crystal	space group	system	method	remark	result
dissociative electron ionisation of an isolated Si(SiCl3)Cl molecule into SiCl⁺, neutral SiCl3 and 2 outgoing electrons	-	-	CCSD(T)//ωB97X-D3(BJ)	not checked against measurements	thermochemical onset at 0 K 9.86 eV
H interstitial near the amorphous HfO2/amorphous In3GaZn2O8 interface	-	3.0 Å into the amorphous In3GaZn2O8 from interface 1, bonded to 1 O at charge +1, bonded to 2 O at charge -1, Fermi level at the VBM of amorphous In3GaZn2O8, against H2 molecules	HSE06	one site in one model; the H stays a proton, with its electrons on the stack's own atoms; its depth differs with its charge; not checked against measurements	ΔEf, charge state -1 3.40 eV
α-cristobalite SiO2(101) with 4.9 single silanols per nm²	-	surface O atom (bonded to H and Si, and to Hf of the adsorbate; 0.1 Å above the adsorbate-free surface's top heavy atom) beside the adsorbed product of the step O-H* + Hf(NEtMe)4 → O-Hf(NEtMe)3* + HNEtMe, coverage 0.61 per nm²	HSE06 ΔSCF on r²SCAN+rVV10 geometries	its lab check passed, but had no case like this; the product may have lower forms	O 1s binding energy (referenced to the vacuum level of the adsorbate-free surface, calibrated to one measured line) 538.92 eV; ΔBE(O 1s) vs. the substrate peak 0.97 eV
Ge(100)-(2×1), with one OH and one H on each dimer, and every OH on the same side of the row	-	band of the bend of OH bonded to Ge (mixed with the rock of CH3 bonded to C; the higher in wavenumber of 2 such; one mode per cell) at the reacting site after the step O-H* + Hf(NEtMe)4 → O-Hf(NEtMe)3* + HNEtMe, 1.3 nm² cell	r²SCAN+rVV10	not checked against measurements; this method's intensities are noisy on Si and Ge, and weak ones by twofold or more; the product may have lower forms	IR intensity per cell with the field normal to the surface 11 km/mol
CNC(CH3)NCO* → CH3C(N)NC* + CO* on Ir(111)	-	-	optB88-vdW//rev-vdW-DF2	not checked against measurements	reaction energy relative to isolated adsorbed species, without coadsorbate interactions -0.33 eV
cubic scandium(III) oxide	Ia-3	phosphorus dopant on an oxygen site (P_O), each chemical potential set to the energy per atom of the pure element	rev-vdW-DF2 with HSE06 band edges	not checked against measurements	formation energy with the Fermi level at midgap 7.36 eV; preferred defect charge q with the electron chemical potential at mid-gap 1 e
amorphous SiOCN network in which 11% of the atoms are hydrogen (simulation cell Si40O40N18C10H14)	-	reaction Si-N + H2O → Si-OH + H-N of one molecule with one Si-N bond, at a representative 1.73 Å Si–N bond, attacked Si coordinated by 2 O, 1 N and 1 C, leaving N by 3 Si at 116° and 118° to the bond	r²SCAN+rVV10	the glass is a bond-switching model; the attacked bond doesn't fully break; a higher saddle may lie on the way	calculated Γ-point band gap of the cell at the transition state 4.71 eV
[MnO4]⁻ in aqueous solution	-	tetrahedral geometry, singlet state	ωB97M-V/SMD//B3LYP-D4 with no outer waters	-	IAO partial charge of Mn 1.51 e; mean q_IAO per oxo ligand -0.63 e